DFT results

## monoclinic hafnium(IV) oxide, point defect Niᵢ, charge 0, atom: Hf with 7 O at 2.05 to 2.32 Å and 1 Ni at 2.59 Å, 2.6 Å from the defect
HSE06 ΔSCF on r²SCAN geometries results
remark: such values missed their lab check, which had only other elements; the frozen core may make Hf's shifts 10 to 20% too large
core-level Hf 4f binding-energy shift (relative to the perfect crystal): -0.50 eV